Simulation summary

The (130) surface plane of post-perovskite magnesium metagermanate [Cmcm] was studied in DFT-r2SCAN, where its surface energy equals 1.19 J/m².